Simulation summary

Formula, Functional, Remark, Thermodynamic energy threshold E_thr at 0 K [eV]
the gas-phase dissociative ionization e⁻ + Ir(OAc) → Ir⁺ + OAc + 2 e⁻, PBE0-D3(BJ)//ωB97X-D3(BJ), not checked against measurements; a ground state's spin is unsure, 11.78